DFT results

With LAK on r²SCAN geometries, we obtain for an O atom (bonded to 2 Ga and 1 Zn; 2.88 Å from the defect) at an O vacancy holding one H (charge +1; as H on metal; the missing O was bonded to 2 Ga and 1 Zn; nearest metals Ga at 1.5 Å, Ga at 2.1 Å, Zn at 2.3 Å, Ga at 3.3 Å and Ga at 3.4 Å) in Ga-Zn-O in the amorphous phase (Ga:Zn at. ratio 1:1) (remark: such values missed their lab check; a learned potential made the glass) a nuclear quadrupole coupling constant C_Q of ¹⁷O of 5.20 MHz. Calculations on an O atom (bonded to 3 Ga at 1.86 to 1.96 Å) (the highest in coupling of 3 such) in Ga-Zn-O in the amorphous phase (Ga:Zn at. ratio 5:1) (defect-free, quenched sample 8) with r²SCAN with semicore states (remark: such values missed their lab check; a learned potential made the glass) yield a nuclear quadrupole coupling constant C_Q of ¹⁷O of 6.70 MHz. With HSE06 on r²SCAN geometries, we obtain for an O atom (bonded to 1 In and 2 Ga; 3.77 Å from the defect) at an O vacancy holding one H (charge -1; as H on metal; the missing O was bonded to 1 In and 2 Ga; nearest metals Ga at 1.6 Å, Ga at 2.0 Å, In at 2.2 Å, Ga at 3.3 Å and Ga at 3.3 Å) in In-Ga-O in the amorphous phase (In:Ga at. ratio 1:5) (remark: such values missed their lab check; a learned potential made the glass; metals trap two of the electrons, and in HSE06 such forms are almost never as stable as charge +1) a nuclear quadrupole coupling constant C_Q of ¹⁷O of 4.80 MHz. With LAK on r²SCAN geometries, we obtain for an O atom (bonded to 1 In and 3 Zn at 1.94 to 2.12 Å) in In-Zn-O in the amorphous phase (In:Zn at. ratio 1:2) (defect-free, quenched sample 3) (remark: such values missed their lab check; a learned potential made the glass) a nuclear quadrupole coupling constant C_Q of ¹⁷O of -1.45 MHz. Calculations on an O atom (bonded to 3 In and 1 Ga; 2.82 Å from the defect) at an O vacancy (charge +2; the missing O was bonded to 4 In; nearest metals In at 2.3 Å, In at 2.4 Å, In at 2.6 Å, In at 2.7 Å and Ga at 3.3 Å) in amorphous multicomponent oxide with In, Ga and Zn cations in a mole ratio of 3:2:1 with LAK on r²SCAN geometries (remark: such values missed their lab check; a learned potential made the glass; the structure isn't a minimum in HSE06) yield a nuclear quadrupole coupling constant C_Q of ¹⁷O of 1.97 MHz. With HSE06 on r²SCAN geometries, we obtain for an O atom (bonded to 1 Ga and 3 Zn; 3.26 Å from the defect) at interstitial H (charge -1; as a hydroxyl; nearest metals Zn at 2.5 Å, Zn at 2.6 Å, Ga at 2.7 Å, In at 2.7 Å and In at 2.8 Å) in amorphous In-Ga-Zn oxide (In:Ga:Zn = 5:1:6) (remark: such values missed their lab check; a learned potential made the glass; it may ionize in a larger cell; metals trap two of the electrons, and in HSE06 such forms are almost never as stable as charge +1; includes a lasting rearrangement of the glass) a nuclear quadrupole coupling constant C_Q of ¹⁷O of -3.63 MHz. Calculations on an O atom (bonded to 1 In, 1 Ga and 2 Zn; 3.24 Å from the defect) at an O vacancy (charge 0; the missing O was bonded to 1 In, 2 Ga and 1 Zn; nearest metals In at 1.6 Å, Ga at 1.7 Å, Ga at 2.3 Å, Zn at 2.8 Å and Ga at 3.4 Å) in amorphous multicomponent oxide with In, Ga and Zn cations in a mole ratio of 2:3:1 with LAK on r²SCAN geometries (remark: such values missed their lab check; a learned potential made the glass) yield a nuclear quadrupole coupling constant C_Q of ¹⁷O of -0.97 MHz. Calculations on an O atom (bonded to 2 In and 1 Ga at 1.90 to 2.14 Å) in amorphous In-Ga oxide (In:Ga = 3:1) (defect-free, quenched sample 8) with r²SCAN with semicore states (remark: such values missed their lab check; a learned potential made the glass) yield a nuclear quadrupole coupling constant C_Q of ¹⁷O of 4.35 MHz. With HSE06 on r²SCAN geometries, we obtain for an O atom (bonded to 2 In and 1 Ga; 3.52 Å from the defect) at interstitial H (charge +1; as a hydroxyl; nearest metals Zn at 2.2 Å, In at 2.4 Å, In at 2.6 Å, Ga at 2.6 Å and In at 2.9 Å) in amorphous In-Ga-Zn oxide (In:Ga:Zn = 3:1:1) (remark: such values missed their lab check; a learned potential made the glass) a nuclear quadrupole coupling constant C_Q of ¹⁷O of 3.66 MHz. With r2SCAN, we obtain for an O atom (bonded to 1 In, 1 Ga and 1 Zn; 3.12 Å from the defect) at an O vacancy (charge +2; the missing O was bonded to 2 Ga and 2 Zn; nearest metals Ga at 2.1 Å, Zn at 2.2 Å, Zn at 2.3 Å, Ga at 2.4 Å and In at 3.4 Å) in a-InGaZnO4 (cooling rate 3 K/ps) (remark: such values missed their lab check; a learned potential made the glass) a nuclear quadrupole coupling constant C_Q of ¹⁷O of 4.91 MHz and an EFG asymmetry parameter η of 0.62. Calculations on an O atom (bonded to 1 In and 2 Ga; 2.84 Å from the defect) at interstitial H (charge -1; as H on metal; nearest metals In at 1.8 Å, In at 2.0 Å, In at 3.0 Å, In at 3.4 Å and Ga at 3.5 Å) in In-Ga-O in the amorphous phase (In:Ga at. ratio 2:1) with r2SCAN (remark: such values missed their lab check; a learned potential made the glass; usually not the lowest form at this charge; includes a lasting rearrangement of the glass) yield a nuclear quadrupole coupling constant C_Q of ¹⁷O of 4.91 MHz and an EFG asymmetry parameter η of 0.54. With HSE06 on r²SCAN geometries, we obtain for an O atom (bonded to 3 In; 2.79 Å from the defect) at an O vacancy holding one H (charge +1; as H on metal; the missing O was bonded to 3 In and 1 Zn; nearest metals In at 2.1 Å, Zn at 2.4 Å, In at 2.6 Å, In at 2.7 Å and In at 3.0 Å) in In-Zn-O in the amorphous phase (In:Zn at. ratio 2:1) (remark: such values missed their lab check; a learned potential made the glass; includes a lasting rearrangement of the glass) a nuclear quadrupole coupling constant C_Q of ¹⁷O of 4.29 MHz. Calculations on an O atom (bonded to 4 In; 3.04 Å from the defect) at an O vacancy holding one H (charge +1; as H on metal; the missing O was bonded to 2 In and 1 Ga; nearest metals Ga at 2.0 Å, In at 2.3 Å, In at 2.7 Å, Zn at 3.7 Å and Ga at 3.8 Å) in amorphous multicomponent oxide with In, Ga and Zn cations in a mole ratio of 10:1:1 with LAK on r²SCAN geometries (remark: such values missed their lab check; a learned potential made the glass) yield a nuclear quadrupole coupling constant C_Q of ¹⁷O of -3.45 MHz. With LAK on r²SCAN geometries, we obtain for an O atom (bonded to 3 Zn; 3.19 Å from the defect) at an O vacancy with one H 2.2 Å away (charge -1; as H on metal; the missing O was bonded to 4 Zn; the metals nearest to the vacant site are Zn at 1.6 Å, Zn at 1.6 Å, Zn at 1.9 Å, Zn at 2.3 Å and Zn at 3.4 Å) in In-Zn-O in the amorphous phase (In:Zn at. ratio 1:5) (remark: such values missed their lab check; a learned potential made the glass; it may ionize in a larger cell; metals trap two of the electrons, and in HSE06 such forms are almost never as stable as charge +1) a nuclear quadrupole coupling constant C_Q of ¹⁷O of 4.43 MHz. Calculations on an O atom (bonded to 1 Ga and 3 Zn; 3.14 Å from the defect) at an O vacancy holding one H (charge +1; as H on metal; the missing O was bonded to 1 Ga and 3 Zn; nearest metals Ga at 1.9 Å, Zn at 2.0 Å, Zn at 2.5 Å, Zn at 2.6 Å and Zn at 3.5 Å) in Ga-Zn-O in the amorphous phase (Ga:Zn at. ratio 1:2) with LAK on r²SCAN geometries (remark: such values missed their lab check; a learned potential made the glass) yield a nuclear quadrupole coupling constant C_Q of ¹⁷O of -3.30 MHz. With r²SCAN with semicore states, we obtain for an O atom (bonded to 2 In and 1 Ga at 1.83 to 2.24 Å) in In-Ga-O in the amorphous phase (In:Ga at. ratio 1:1) (defect-free, quenched sample 5) (remark: such values missed their lab check; a learned potential made the glass) a nuclear quadrupole coupling constant C_Q of ¹⁷O of 5.40 MHz. Calculations on an O atom (bonded to 3 In and 1 Ga at 1.90 to 2.28 Å) in In-Ga-O in the amorphous phase (In:Ga at. ratio 1:2) (defect-free, quenched sample 7) with r²SCAN with semicore states (remark: such values missed their lab check; a learned potential made the glass) yield a nuclear quadrupole coupling constant C_Q of ¹⁷O of 2.06 MHz. Calculations on an O atom (bonded to 1 Ga and 2 Zn; 2.41 Å from the defect) at an O vacancy (charge 0; the missing O was bonded to 2 Ga and 2 Zn; nearest metals Ga at 1.6 Å, Ga at 1.8 Å, Zn at 2.5 Å, Zn at 2.6 Å and Zn at 2.8 Å) in Ga-Zn-O in the amorphous phase (Ga:Zn at. ratio 2:1) with HSE06 on r²SCAN geometries (remark: such values missed their lab check; a learned potential made the glass) yield a nuclear quadrupole coupling constant C_Q of ¹⁷O of 5.60 MHz. Calculations on an O atom (bonded to 1 In and 2 Ga at 1.87 to 2.10 Å) in amorphous multicomponent oxide with In, Ga and Zn cations in a mole ratio of 1:4:1 (defect-free, quenched sample 6) with LAK on r²SCAN geometries (remark: such values missed their lab check; a learned potential made the glass) yield a nuclear quadrupole coupling constant C_Q of ¹⁷O of 6.31 MHz. With LAK on r²SCAN geometries, we obtain for an O atom (neighbours Zn at 1.94 Å (which has 4 O), Ga at 1.98 Å (5 O), Zn at 2.08 Å (4 O), Ga at 2.15 Å (5 O); 2.52 Å from the defect) at an O vacancy (charge +2; the missing O was bonded to 1 In and 2 Zn; nearest metals Zn at 2.0 Å, In at 2.0 Å, Zn at 2.1 Å, Ga at 3.5 Å and In at 3.7 Å) in amorphous In-Ga-Zn oxide (In:Ga:Zn = 1:2:1) (remark: such values missed their lab check; a learned potential made the glass; includes a lasting rearrangement of the glass) a nuclear quadrupole coupling constant C_Q of ¹⁷O of 4.76 MHz and an EFG asymmetry parameter η of 0.24. With HSE06 on r²SCAN geometries, we obtain for an O atom (bonded to 1 Ga and 2 Zn; 2.93 Å from the defect) at interstitial H (charge -1; as a hydroxyl; nearest metals Zn at 2.4 Å, Zn at 2.5 Å, Zn at 2.5 Å, Zn at 2.8 Å and Zn at 3.1 Å) in Ga-Zn-O in the amorphous phase (Ga:Zn at. ratio 1:5) (remark: such values missed their lab check; a learned potential made the glass; it may ionize in a larger cell; metals trap two of the electrons, and in HSE06 such forms are almost never as stable as charge +1; the sign means little, as η is near 1) a nuclear quadrupole coupling constant C_Q of ¹⁷O of 4.07 MHz. With r2SCAN, we obtain for an O atom (bonded to 1 In, 1 Ga and 2 Zn; 3.95 Å from the defect) at an O vacancy with one H 3.2 Å away (charge -1; as H on metal; the missing O was bonded to 2 In, 1 Ga and 1 Zn; the metals nearest to the vacant site are Ga at 1.5 Å, In at 1.9 Å, In at 2.1 Å, Ga at 3.7 Å and In at 3.8 Å) in amorphous multicomponent oxide with In, Ga and Zn cations in a mole ratio of 4:1:1 (remark: such values missed their lab check; a learned potential made the glass; it may ionize in a larger cell; metals trap two of the electrons, and in HSE06 such forms are almost never as stable as charge +1; includes a lasting rearrangement of the glass) a nuclear quadrupole coupling constant C_Q of ¹⁷O of -3.17 MHz and an EFG asymmetry parameter η of 0.87. With HSE06 on r²SCAN geometries, we obtain for an O atom (bonded to 4 In; 3.60 Å from the defect) at an O vacancy with one H 2.8 Å away (charge -1; as H on metal; the missing O was bonded to 3 In; the metals nearest to the vacant site are In at 1.5 Å, In at 1.9 Å, In at 2.3 Å, In at 2.8 Å and In at 3.4 Å) in amorphous In-Zn oxide (In:Zn = 5:1) (remark: such values missed their lab check; a learned potential made the glass; metals trap two of the electrons, and in HSE06 such forms are almost never as stable as charge +1) a nuclear quadrupole coupling constant C_Q of ¹⁷O of -2.46 MHz. With LAK on r²SCAN geometries, we obtain for an O atom (bonded to 3 Ga; 3.05 Å from the defect) at interstitial H (charge +1; as a hydroxyl; nearest metals Ga at 2.4 Å, Ga at 2.5 Å, Ga at 3.0 Å, Ga at 3.1 Å and Ga at 3.2 Å) in glassy Ga2O3 (remark: such values missed their lab check; a learned potential made the glass) a nuclear quadrupole coupling constant C_Q of ¹⁷O of 5.52 MHz. Calculations on an O atom (bonded to 2 Ga and 1 Zn; 3.94 Å from the defect) at an O vacancy holding one H (charge -1; as H on metal; the missing O was bonded to 2 In and 2 Zn; nearest metals Zn at 1.5 Å, In at 1.7 Å, Zn at 2.1 Å, In at 2.5 Å and In at 3.5 Å) in amorphous In-Ga-Zn oxide (In:Ga:Zn = 2:1:3) with HSE06 on r²SCAN geometries (remark: such values missed their lab check; a learned potential made the glass; it may ionize in a larger cell; metals trap two of the electrons, and in HSE06 such forms are almost never as stable as charge +1) yield a nuclear quadrupole coupling constant C_Q of ¹⁷O of 5.58 MHz. With HSE06 on r²SCAN geometries, we obtain for an O atom (neighbours Ga at 1.84 Å (which has 4 O), Zn at 1.87 Å (4 O), Ga at 1.95 Å (3 O); 3.39 Å from the defect) at an O vacancy holding one H (charge -1; as H on metal; the missing O was bonded to 1 Ga and 3 Zn; nearest metals Zn at 1.9 Å, Zn at 2.0 Å, Ga at 2.1 Å, Zn at 2.7 Å and Ga at 2.8 Å) in amorphous multicomponent oxide with In, Ga and Zn cations in a mole ratio of 1:3:6 (remark: such values missed their lab check; a learned potential made the glass; metals trap two of the electrons, and in HSE06 such forms are almost never as stable as charge +1) a nuclear quadrupole coupling constant C_Q of ¹⁷O of 4.99 MHz and an EFG asymmetry parameter η of 0.40. Calculations on an O atom (bonded to 2 In and 2 Zn; 3.70 Å from the defect) at interstitial H (charge +1; as a hydroxyl; nearest metals In at 2.6 Å, In at 2.6 Å, In at 2.7 Å, In at 2.7 Å and In at 2.8 Å) in amorphous multicomponent oxide with In, Ga and Zn cations in a mole ratio of 5:1:3 with r2SCAN (remark: such values missed their lab check; a learned potential made the glass) yield a nuclear quadrupole coupling constant C_Q of ¹⁷O of 3.02 MHz and an EFG asymmetry parameter η of 0.56. With HSE06 on r²SCAN geometries, we obtain for an O atom (bonded to 4 In; 2.90 Å from the defect) at interstitial H (charge +1; as a hydroxyl; nearest metals In at 2.4 Å, In at 2.4 Å, In at 2.5 Å, In at 2.7 Å and In at 3.5 Å) in glassy In2O3 (remark: such values missed their lab check; a learned potential made the glass; the structure isn't a minimum in HSE06) a nuclear quadrupole coupling constant C_Q of ¹⁷O of -1.18 MHz.